DFT results

Within r2SCAN+rVV10, RbEuHgSe<sub>3</sub> [Cmcm, No. 63] is found to have an electrons per atom (filled shells, Rb 4p) of 6.0, a band centre from the Fermi level (filled shells, Rb 4p) of -10.54 eV, an electrons per atom (filled shells, Eu 5d) of 1.8, an electrons per atom (filled shells, Eu 4f) of 6.5, a band centre from the Fermi level (filled shells, Eu 4f) of -0.78 eV and an electrons per atom (filled shells, Hg 5d) of 9.9. Within r2SCAN+U, Ac<sub>2</sub>CuO<sub>4</sub> [I4/mmm, No. 139] is found to have an electrons per atom (filled shells, Cu 3d) of 9.2, a band centre from the valence band top (filled shells, Cu 3d) of -3.53 eV, an electrons per atom (filled shells, Ac 6d) of 1.1, a band centre from the valence band top (filled shells, Ac 6d) of -2.66 eV, an electrons per atom (filled shells, Ac 5f) of 0.4 and a band centre from the valence band top (filled shells, Ac 5f) of -2.21 eV. Rh<sub>3</sub>Pt<sub>2</sub>Ga<sub>3</sub> [Immm, No. 71] was studied in r²SCAN, where its electrons per atom (filled shells, Rh 4d) equals 8.4, its band centre from the Fermi level (filled shells, Rh 4d) equals -2.57 eV, its electrons per atom (filled shells, Pt 5d) equals 9.0, its band centre from the Fermi level (filled shells, Pt 5d) equals -3.44 eV, its electrons per atom (filled shells, Ga 4s) equals 1.0 and its band centre from the Fermi level (filled shells, Ga 4s) equals -7.82 eV. Within r2SCAN+rVV10, Tl<sub>6</sub>In<sub>3</sub>Br<sub>14</sub> [P3, No. 143] is found to have an electrons per atom (filled shells, Br 4p) of 5.3 and a band centre from the valence band top (filled shells, Br 4p) of -3.43 eV. SrRh<sub>2</sub>Ga<sub>2</sub> [I4/mmm, No. 139] was studied in r²SCAN, where its electrons per atom (filled shells, Rh 4d) equals 8.5, its band centre from the Fermi level (filled shells, Rh 4d) equals -2.47 eV, its electrons per atom (filled shells, Ga 4s) equals 1.3, its band centre from the Fermi level (filled shells, Ga 4s) equals -6.85 eV, its electrons per atom (filled shells, Ga 4p) equals 2.2 and its band centre from the Fermi level (filled shells, Ga 4p) equals -2.84 eV. Within r²SCAN, Cu<sub>6</sub>GaSn [Pmm2, No. 25] is found to have an electrons per atom (filled shells, Sn 5s) of 1.5, a band centre from the Fermi level (filled shells, Sn 5s) of -8.24 eV, an electrons per atom (filled shells, Sn 5p) of 3.4 and a band centre from the Fermi level (filled shells, Sn 5p) of -4.15 eV. Within r²SCAN, Hf<sub>4</sub>PdAl [I422, No. 97] is found to have an electrons per atom (filled shells, Hf 5d) of 3.0, a band centre from the Fermi level (filled shells, Hf 5d) of -1.55 eV, an electrons per atom (filled shells, Pd 4d) of 9.1, a band centre from the Fermi level (filled shells, Pd 4d) of -4.25 eV, an electrons per atom (filled shells, Al 3p) of 2.5 and a band centre from the Fermi level (filled shells, Al 3p) of -2.60 eV. monoclinic UGa2PbI8 [#10] was studied in r2SCAN+U, where its electrons per atom (filled shells, Pb 6s) equals 2.0, its band centre from the valence band top (filled shells, Pb 6s) equals -7.57 eV, its electrons per atom (filled shells, Pb 6p) equals 1.6, its electrons per atom (filled shells, Ga 4s) equals 1.9, its band centre from the valence band top (filled shells, Ga 4s) equals -3.50 eV and its electrons per atom (filled shells, Ga 4p) equals 1.1. Within r²SCAN, Pt6CdSn [P4/mmm] is found to have an electrons per atom (filled shells, Sn 5p) of 2.5 and a band centre from the Fermi level (filled shells, Sn 5p) of -5.18 eV. orthorhombic perovskite CaRuO<sub>3</sub> was studied in r²SCAN, where its electrons per atom (filled shells, Ru 4d) equals 5.9, its band centre from the Fermi level (filled shells, Ru 4d) equals -4.05 eV, its electrons per atom (filled shells, O 2p) equals 5.0 and its band centre from the Fermi level (filled shells, O 2p) equals -4.49 eV. Within r²SCAN, Rb<sub>2</sub>K<sub>4</sub>Zn<sub>2</sub>O<sub>5</sub> [C2/m, No. 12] is found to have an electrons per atom (filled shells, Rb 4p) of 6.0, a band centre from the valence band top (filled shells, Rb 4p) of -11.18 eV, an electrons per atom (filled shells, K 3p) of 6.0, a band centre from the valence band top (filled shells, K 3p) of -12.96 eV, an electrons per atom (filled shells, Zn 3d) of 9.9 and a band centre from the valence band top (filled shells, Zn 3d) of -5.13 eV. YPd<sub>2</sub>Cu<sub>2</sub>Ag [Imm2, No. 44] was studied in r²SCAN, where its electrons per atom (filled shells, Ag 4d) equals 9.8 and its band centre from the Fermi level (filled shells, Ag 4d) equals -4.93 eV. Y<sub>6</sub>InSe<sub>3</sub> [P2<sub>1</sub>/m, No. 11] was studied in r2SCAN+rVV10, where its electrons per atom (filled shells, Y 4d) equals 2.1, its band centre from the Fermi level (filled shells, Y 4d) equals -2.16 eV, its electrons per atom (filled shells, In 5s) equals 1.2, its band centre from the Fermi level (filled shells, In 5s) equals -5.60 eV, its electrons per atom (filled shells, In 5p) equals 2.6 and its band centre from the Fermi level (filled shells, In 5p) equals -1.52 eV. La<sub>3</sub>Al<sub>4</sub>Si<sub>6</sub> [P-3m1, No. 164] was studied in r²SCAN, where its electrons per atom (filled shells, Si 3p) equals 3.0 and its band centre from the Fermi level (filled shells, Si 3p) equals -3.34 eV. Sr<sub>3</sub>Zn<sub>3</sub>In<sub>2</sub> [Cmcm, No. 63] was studied in r²SCAN, where its electrons per atom (filled shells, Zn 3d) equals 10, its band centre from the Fermi level (filled shells, Zn 3d) equals -7.23 eV, its electrons per atom (filled shells, In 5s) equals 1.6, its band centre from the Fermi level (filled shells, In 5s) equals -5.21 eV, its electrons per atom (filled shells, In 5p) equals 3.2 and its band centre from the Fermi level (filled shells, In 5p) equals -1.77 eV. K<sub>2</sub>AuH<sub>3</sub> [C2/c, No. 15] was studied in r²SCAN, where its electrons per atom (filled shells, K 3p) equals 6.0, its band centre from the valence band top (filled shells, K 3p) equals -14.12 eV, its electrons per atom (filled shells, Au 5d) equals 9.7, its band centre from the valence band top (filled shells, Au 5d) equals -3.40 eV, its electrons per atom (filled shells, H 1s) equals 1.4 and its band centre from the valence band top (filled shells, H 1s) equals -3.04 eV. Sc<sub>2</sub>ZrSnN [P4/mmm, No. 123] was studied in r²SCAN, where its electrons per atom (filled shells, Sn 5p) equals 3.2, its band centre from the Fermi level (filled shells, Sn 5p) equals -3.23 eV, its electrons per atom (filled shells, N 2p) equals 4.2 and its band centre from the Fermi level (filled shells, N 2p) equals -4.85 eV. Within r²SCAN, Ba<sub>6</sub>PtAu<sub>2</sub>O [P2<sub>1</sub>/c, No. 14] is found to have an electrons per atom (filled shells, Ba 5p) of 6.0, a band centre from the Fermi level (filled shells, Ba 5p) of -14.22 eV, an electrons per atom (filled shells, Pt 5d) of 9.5, a band centre from the Fermi level (filled shells, Pt 5d) of -3.02 eV, an electrons per atom (filled shells, Au 5d) of 9.8 and a band centre from the Fermi level (filled shells, Au 5d) of -4.50 eV. Tl<sub>3</sub>Bi<sub>2</sub>CrSe<sub>6</sub> [C2/m, No. 12] was studied in r2SCAN+rVV10, where its electrons per atom (filled shells, Cr 3d) equals 4.7, its band centre from the valence band top (filled shells, Cr 3d) equals -2.40 eV, its electrons per atom (filled shells, Se 4p) equals 4.6 and its band centre from the valence band top (filled shells, Se 4p) equals -2.73 eV. LaTa<sub>2</sub>Fe<sub>9</sub> [R-3m, No. 166] was studied in r²SCAN, where its electrons per atom (filled shells, La 5d) equals 2.8, its band centre from the Fermi level (filled shells, La 5d) equals -2.69 eV, its electrons per atom (filled shells, La 4f) equals 0.3, its band centre from the Fermi level (filled shells, La 4f) equals -1.69 eV, its electrons per atom (filled shells, Ta 5d) equals 4.0 and its band centre from the Fermi level (filled shells, Ta 5d) equals -2.68 eV. Hf<sub>4</sub>ON [I4<sub>1</sub>md, No. 109] was studied in r²SCAN, where its electrons per atom (filled shells, Hf 5d) equals 2.8, its band centre from the Fermi level (filled shells, Hf 5d) equals -2.40 eV, its electrons per atom (filled shells, O 2p) equals 4.8, its band centre from the Fermi level (filled shells, O 2p) equals -7.64 eV, its electrons per atom (filled shells, N 2p) equals 4.0 and its band centre from the Fermi level (filled shells, N 2p) equals -5.55 eV. Within r²SCAN, ZrTi2Fe4As4 [Pm] is found to have an electrons per atom (filled shells, As 4s) of 1.6, a band centre from the Fermi level (filled shells, As 4s) of -12.19 eV, an electrons per atom (filled shells, As 4p) of 3.9 and a band centre from the Fermi level (filled shells, As 4p) of -4.32 eV. Within r2SCAN+rVV10, Na<sub>2</sub>UPuTe<sub>4</sub> [P2/m, No. 10] is found to have an electrons per atom (filled shells, Te 5s) of 1.7, a band centre from the Fermi level (filled shells, Te 5s) of -11.16 eV, an electrons per atom (filled shells, Te 5p) of 4.6 and a band centre from the Fermi level (filled shells, Te 5p) of -2.76 eV. Within r²SCAN, La<sub>2</sub>Ni<sub>4</sub>Sn<sub>3</sub>Sb [P-4m2, No. 115] is found to have an electrons per atom (filled shells, Sb 5p) of 3.4 and a band centre from the Fermi level (filled shells, Sb 5p) of -3.90 eV. MgNi<sub>6</sub>Al<sub>8</sub> [R-3, No. 148] was studied in r²SCAN, where its electrons per atom (filled shells, Ni 3d) equals 9.0, its band centre from the Fermi level (filled shells, Ni 3d) equals -2.20 eV, its electrons per atom (filled shells, Al 3p) equals 2.3 and its band centre from the Fermi level (filled shells, Al 3p) equals -3.58 eV. LiTlPbCl<sub>6</sub> [P-31c, No. 163] was studied in r2SCAN+rVV10, where its electrons per atom (filled shells, Cl 3p) equals 5.5 and its band centre from the valence band top (filled shells, Cl 3p) equals -1.73 eV. Co<sub>4</sub>Ni<sub>15</sub>Ge [P4/mmm, No. 123] was studied in r²SCAN, where its electrons per atom (filled shells, Ge 4p) equals 3.2 and its band centre from the Fermi level (filled shells, Ge 4p) equals -5.08 eV. Within r2SCAN+rVV10, C<sub>24</sub>H<sub>31</sub>KN<sub>4</sub>O<sub>16</sub> [P-1, No. 2] is found to have an electrons per atom (filled shells, K 3p) of 6.0, a band centre from the valence band top (filled shells, K 3p) of -11.27 eV, an electrons per atom (filled shells, C 2p) of 2.7, a band centre from the valence band top (filled shells, C 2p) of -5.07 eV, an electrons per atom (filled shells, O 2p) of 4.4 and a band centre from the valence band top (filled shells, O 2p) of -3.54 eV. Within r²SCAN, CaRh<sub>2</sub>Ga [P6<sub>3</sub>/mmc, No. 194] is found to have an electrons per atom (filled shells, Rh 4d) of 8.5, a band centre from the Fermi level (filled shells, Rh 4d) of -2.10 eV, an electrons per atom (filled shells, Ga 4s) of 1.2, a band centre from the Fermi level (filled shells, Ga 4s) of -6.85 eV, an electrons per atom (filled shells, Ga 4p) of 2.2 and a band centre from the Fermi level (filled shells, Ga 4p) of -3.17 eV. TlVSbI6 [P312] was studied in r2SCAN+U+rVV10, where its electrons per atom (filled shells, Tl 6s) equals 2.0, its band centre from the valence band top (filled shells, Tl 6s) equals -4.41 eV, its electrons per atom (filled shells, Tl 6p) equals 1.0, its electrons per atom (filled shells, V 3d) equals 3.7, its band centre from the valence band top (filled shells, V 3d) equals -0.86 eV and its electrons per atom (filled shells, Sb 5s) equals 2.0. Within r²SCAN, YPt2GaGe [P4/nmm] is found to have an electrons per atom (filled shells, Ga 4p) of 2.3, a band centre from the Fermi level (filled shells, Ga 4p) of -3.56 eV, an electrons per atom (filled shells, Ge 4s) of 1.4, a band centre from the Fermi level (filled shells, Ge 4s) of -9.77 eV, an electrons per atom (filled shells, Ge 4p) of 2.9 and a band centre from the Fermi level (filled shells, Ge 4p) of -4.27 eV. Within r²SCAN, ZnTiAs<sub>2</sub>O<sub>6</sub> [Pm, No. 6] is found to have an electrons per atom (filled shells, As 4p) of 1.6, a band centre from the valence band top (filled shells, As 4p) of -3.49 eV, an electrons per atom (filled shells, O 2p) of 5.0 and a band centre from the valence band top (filled shells, O 2p) of -2.86 eV.